Calculated properties

With optB88-vdW, we obtain for BGaIn2PSb3 (Pmm2) a N(E) within ~0.4 eV of EF of 0.080 states/eV per atom.

With MACE-MPA-0 (machine-learned potential), we obtain for BaGa2MgZn (I-4m2) (remark: without LO-TO splitting) a highest phonon wavenumber at q = 0 (without LO–TO splitting) of 207 1/cm.

With r2SCAN+D3(BJ), we obtain for ZrSn2S4Se2 (P3m1) (-1.5% uniaxial strain along [11-20]) a unit-cell edge length a of 3.706 Å, a lattice constant c of 18.08 Å, a mass density of 4.791 g cm⁻³, a mean nearest-neighbour (NN) spacing of 2.589 Å, a distance from selenium to the closest atom in its first coordination shell of 2.665 Å and a distance from Se to its farthest first-shell neighbor of 2.696 Å.

With SCAN, we obtain for Heusler AlRu2Ta a volume of 14.3 A^3/atom.

With AM05, we obtain for B2FeIrSr (I-4m2) a N(E) within ~0.2 eV of EF of 0.714 states/eV per atom, a spin polarisation in the vicinity of the Fermi level of -40.54 % and a maximum local spin moment of 0.510 Bohr magnetons.

With DFT (r2SCAN), we obtain for Cl2CuK (I-42d) (+1.5% biaxial strain in the (001) plane) a volume of 24.2 A^3/atom.

Calculations on AlN3Sc2 (P-3m1) (-1.5% biaxial strain in the (0001) plane) with hybrid DFT (HSE06) yield a calculated minimum direct band gap of 2.925 eV.

Calculations on Au5BiF8 (C2/m) with SOGGA11 yield a me* of 0.49 m0.

With hybrid DFT (HSE06), we obtain for O2Sr (Cmcm) a calculated minimum direct band gap of 4.813 eV.

Calculations on CaFe2Si2 (I4/mmm) (-1% uniaxial strain along [100]) with DFT (r2SCAN) yield a magnetization M of 0.81 μ_B/atom.

With hybrid DFT (HSE06), we obtain for MgPd2Pt2 (Immm) a calculated band gap of 0.00 eV.

With r2SCAN+rVV10, we obtain for Al5Rh4Ru (P4/mmm) a formation energy of -1.09 eV atom⁻¹.

Calculations on NiOZr3 (Cmcm) (+2% biaxial strain in the (001) plane, other dimensions held) with vdW-DF2 yield a calculated band gap of 0.00 eV.

With hybrid DFT (HSE06), we obtain for AlCaIr2Ta (I-4m2) (remark: without LO-TO splitting) a highest phonon wavenumber at q = 0 (without LO–TO splitting) of 331 1/cm.

With DFT-PBEsol, we obtain for BiGeO5Sb (Cm) (+0.8% uniaxial strain along [001]) a calculated minimum direct band gap of 2.230 eV.

With DFT-PBEsol, we obtain for GaZr3 (P63/mmc) an elastic stiffness constant C33 of 187.1 GPa, an elastic stiffness constant C44 of 49.84 GPa, a Poisson's ratio (Hill) of 0.329, a longitudinal acoustic velocity (polycrystalline average) of 4.796 km/s, an isotropic aggregate VS of 2.420 km/s and a Debye temperature derived from elastic moduli of 298.0 K.

Calculations on AsCuNi (F-43m) with r2SCAN+rVV10 yield a N(E) within ~0.2 eV of EF of 0.532 states/eV per atom, a mean carrier speed at the Fermi energy of 7.016 10⁵ m/s, a direction-averaged Drude plasma frequency of 7.124 eV and a directionally averaged resistivity–mean free path product of 6.926 10⁻¹⁶ Ω m².

Calculations on Sr2Ru4Ge2AsP (Amm2) (-1% biaxial strain in the (100) plane) with MGGAC yield a N(E) within ~0.2 eV of EF of 0.431 states/eV per atom.

With DFT (r2SCAN), we obtain for Cl3FRb2V (Immm) (+0.8% uniaxial strain along [001]) (remark: not the ground state) a magnetization M of 0.43 μ_B/atom.

Calculations on AlBN2 (P3m1) with HSEsol yield a calculated minimum direct band gap of 6.445 eV.

With HISS, we obtain for BeCd3S4 (P-43m) (on the lattice of BeZn3S4) a calculated band gap of 3.84 eV.

Calculations on CaO6SrTi2 (R3) with rigid-ion Morse (force field) yield a volume of 13.0 A^3/atom.

Calculations on AuBaLaTe3 (P21/m) with DFT-PBEsol yield a mean La-site bond distance (CN = 6) of 3.183 Å.

With DFT-PBEsol, we obtain for InTi2W (P4/mmm) a bulk elastic modulus of 146 GPa.